Simulation summary

Crystal & Symmetry & System & Method & Remark & [E(slab + n Cl) − E(slab) − (n/2) E(Cl2)]/n without ZPE [eV] \\
\hline
MoSi2 & I4/mmm & free-standing 1.13 nm thick (110) film, 5-atomic-layer slab, ordered Cl adsorption on the top side at a coverage of 5.6 × 10¹⁴ atoms/cm² & RPBE on rescaled r2SCAN geometries & not checked against measurements & -1.73 \\